DFT results

Compound, Theory, Remark, Result, experiment
ScAg contact to InAlAs₂(110), r²SCAN with HSE06 band edges, this method failed its lab check, φBn 0.39 eV; φBp 0.97 eV, -
Au(001) deposited on Li₂O(110), r²SCAN+rVV10 with HSE06 band edges, -, φBn 4.18 eV, -
ScNiGa₂ contact to 6H-SiC(0001̄), r²SCAN with HSE06 band edges, this method failed its lab check, φBn 1.99 eV; φBp 0.92 eV, -
monoclinic TaSb₂(101̄) on tetragonal SrS₂(100), r²SCAN+rVV10 with HSE06 band edges, this method failed a lab check: a barrier's change between two metals on one substrate, φBn 1.87 eV; φBp 0.50 eV, -
"WSi2 on Si(110), with segregated Sr", r²SCAN with HSE06 band edges, this method failed its lab check, φBn 0.42 eV; φBp 0.70 eV, -
1T-TaS₂–ML HfS₂ interface, r²SCAN+rVV10 with HSE06 band edges, "this method failed a lab check: a barrier's change between two contacts, against spectra", φBn 0.394 eV; φBp 1.659 eV, -
Al₂Hf₂O₇ deposited on InGaAs₂, "r²SCAN with hybrid band edges, after melting in r²SCAN", this method failed its lab check, electron tunneling barrier 3.178 eV; hole tunneling barrier 2.944 eV, -
orthorhombic CrB(021) on rhombohedral CaCO₃(101̄4), r²SCAN+rVV10 with HSE06 band edges, this method failed a lab check: a barrier's change between two metals on one substrate, φBn 3.62 eV; φBp 3.51 eV, -
TiAl contact to AlP(001), r²SCAN with HSE06 band edges, this method failed a lab check: a barrier's change between two contacts on one III–V crystal; this method failed a lab check: a barrier's change between two nitrides or other such compounds on Si or Ge, φBn 0.61 eV; φBp 1.65 eV, -
BeCo contact to diamond(110), r²SCAN with HSE06 band edges, this method failed its lab check, φBn 4.26 eV; φBp 1.04 eV, -
P63/mmc Ti2AlN(10-10) on Pnma GaO2H(100), r²SCAN+rVV10 with HSE06 band edges, this method failed a lab check: a barrier's change between two metals on one substrate, φBn 0.46 eV; φBp 5.07 eV, -
Cu on diamond(111), r²SCAN with HSE06 band edges, this method failed its lab check, φBn 4.35 eV; φBp 0.95 eV, "Cu on C (diamond): Schottky barrier for holes 1.5 eV (film, (100) face, 298 to 973 K, B-doped about 1e17 cm-3, I-V thermionic emission fit)"
Pb(111) deposited on ZnO(101̄0), r²SCAN+rVV10 with HSE06 band edges, -, φBn 0.00 eV, -
Pm-3m ErMg(100) on Cmcm MgTi2O5(001), r²SCAN+rVV10 with HSE06 band edges, this method failed a lab check: a barrier's change between two metals on one substrate; 4f levels left out, φBn 0.44 eV; φBp 4.01 eV, -
TaRu contact to 4H-SiC(0001), r²SCAN with HSE06 band edges, this method failed its lab check, φBn 1.05 eV; φBp 2.08 eV, -
P4/mmm SrNb4O6(001) on P21/m TiS3(001), r²SCAN+rVV10 with HSE06 band edges, this method failed a lab check: a barrier's change between two metals on one substrate, φBn 0.23 eV; φBp 0.86 eV, -
NbO contact to AlGaSb₂(110), r²SCAN with HSE06 band edges, this method failed its lab check, φBn 0.70 eV; φBp 0.15 eV, -
Pm-3m YPd3(100) on I4/mmm PbF4(001), r²SCAN+rVV10 with HSE06 band edges, this method failed a lab check: a barrier's change between two metals on one substrate, φBn 0.04 eV; φBp 3.72 eV, -
Sc₀.₉Ti₀.₁O₁.₅₅ deposited on GaN, r²SCAN with hybrid band edges, a learned potential made the glass; this method failed a lab check: barrier for electrons, electron tunneling barrier 1.661 eV, -
cubic TiIr₃(100) on orthorhombic Ba₂PdF₆(100), r²SCAN+rVV10 with HSE06 band edges, this method failed a lab check: a barrier's change between two metals on one substrate, φBn 1.06 eV; φBp 2.97 eV, -
VTe₂–ML WSSe (S side down) interface, r²SCAN+rVV10 with HSE06 band edges, "this method failed a lab check: a barrier's change between two contacts, against spectra", φBn 0.85 eV; φBp 1.08 eV, -
Fm-3m Pt(110) on Cmcm La3TaO7(001), r²SCAN+rVV10 with HSE06 band edges, this method failed a lab check: a barrier's change between two metals on one substrate, φBn 2.09 eV; φBp 2.83 eV, -
Tl(101̄0)–ML ZrS₂ interface, r²SCAN+rVV10 with HSE06 band edges, "this method failed a lab check: a barrier's change between two contacts, against spectra", φBn 0.276 eV; φBp 1.71 eV, -
P63/mmc Hf2S(0001) on Pnna BiTaO4(010), r²SCAN+rVV10 with HSE06 band edges, this method failed a lab check: a barrier's change between two metals on one substrate, φBn 0.66 eV; φBp 3.56 eV, -